We ran DFT (r2SCAN) on LaGaAl in P-6m2 and found that its net spin moment is 0.0 μB per atom.
When Ni3MnN in Pm-3m is calculated with DFT (r2SCAN), the ρ_calc is 7.66 g/cm3, the cohesive energy is 4.54 eV atom⁻¹ and the density of states at the Fermi level is 0.728 per eV per atom.
When Tb4CdO4Cl6 in P-3m1 (temperature: 300) is calculated with Boltzmann equation in r2SCAN+rVV10, the average κ_L at 300 K (BTE, r2SCAN) is 8.54 W m-1 K-1, the minimum over directions of the lattice thermal conductivity κ_l at 300 K from r2SCAN Boltzmann transport is 0.62 W m-1 K-1, the max-to-min anisotropy ratio of the phonon thermal conductivity at 300 K from r²SCAN BTE calculations is 20.20, the ⟨Γ/ω⟩ (phonon BTE, r2SCAN, 300 K) is 1.7 % and the r2SCAN BTE coherent share of κ_lat at 300 K is 1 %.
When Rb3Cu3Sb2 in R-3m (no spin) is calculated with hybrid DFT (HSE06), the computed E_g^dir is 1.88 eV and the ρ_calc is 4.45 g/cm3.